Calculations on an O atom (neighbours Ga at 1.83 Å (which has 4 O), Zn at 1.97 Å (4 O), Zn at 2.04 Å (4 O), In at 2.41 Å (5 O); 2.52 Å from the defect) at interstitial H (charge -1; as H on metal; nearest metals In at 1.9 Å, Zn at 2.1 Å, Ga at 2.1 Å, Zn at 2.3 Å and In at 3.1 Å) in amorphous InGaZnO4 with r2SCAN (remark: such values missed their lab check; a learned potential made the glass; usually not the lowest form at this charge) yield a quadrupole coupling C_Q of ¹⁷O of -3.24 MHz and a field-gradient asymmetry η of 0.80.